Computed values

With DFT-r2SCAN, we obtain for HKO$_2$Si (space group Cmcm, no. 63) a calculated band gap E$_g$ of 5.10 eV.
With PBEsol+DMFT, we obtain for RuSi$_2$ (space group I4/mcm, no. 140) a calculated band gap E$_g$ of 0.00 eV.
Calculations on Ga$_2$HfMgO$_6$ (space group R3, no. 146) (uniaxial [11-20] strain of -1.2%) with r2SCANh+SOC yield a calculated band gap E$_g$ of 5.28 eV.
With HSE12+SOC, we obtain for CGa$_2$ (space group P6$_3$/mmc, no. 194) (remark: doubtful) a calculated band gap E$_g$ of 0.47 eV.
With DFT-HSE06, we obtain for lanthanum orthotantalate (space group I4$_1$/a, no. 88) (+1.2% isotropic strain within the (001) plane) a calculated band gap E$_g$ of 6.35 eV.
With HSEsol, we obtain for Cu$_2$Ga$_3$Sr (space group P6/mmm, no. 191) (cell parameters taken from SrPd$_2$Ga$_3$) a calculated band gap E$_g$ of 0.00 eV.
With LAK, we obtain for GaV (space group Cmmm, no. 65) a calculated band gap E$_g$ of 0.00 eV. As measured, GaV (phase not stated) has a band gap of 0 eV (a metal, no gap).
Calculations on Sc2Ni4BCSi2 (space group Amm2) with DFT-HSE06 yield a calculated band gap E$_g$ of 0.00 eV.
Calculations on ClH$_4$Rb$_5$ (space group Immm, no. 71) with LDA (VWN) yield a calculated band gap E$_g$ of 2.81 eV.
Calculations on HfO$_6$TiW (space group P1, no. 1) with DFT-HSE06 yield a calculated band gap E$_g$ of 1.44 eV.
Calculations on wolfram (space group Pm-3n, no. 223) (+2.4% (110) biaxial strain, out-of-plane dimension fixed) with DFT-PBEsol yield a calculated band gap E$_g$ of 0.00 eV. When unstrained W (β, Pm-3n) is measured, the band gap is 0 eV (a metal, no gap).
Calculations on Cd4SSe3 (space group Pmn21) with HISS yield a calculated band gap E$_g$ of 2.13 eV.
Calculations on Al2AsSb (space group P3m1) (-2.4% biaxial strain in the (10-10) plane) with DFT-HSE06 yield a calculated band gap E$_g$ of 0.74 eV.
Calculations on Br$_2$HLa (space group R3m, no. 160) (cell parameters taken from LaHCl$_2$) with M08-SO yield a calculated band gap E$_g$ of 6.75 eV.
Calculations on barium fluorozirconate (space group Cmme, no. 67) with DFT-HSE06 yield a calculated band gap E$_g$ of 8.73 eV.
Calculations on Bi$_2$CdCs$_2$Sr (space group P-4m2, no. 115) (cell parameters taken from Cs$_2$SrMgBi$_2$) with DFT-HSE06 yield a calculated band gap E$_g$ of 0.65 eV.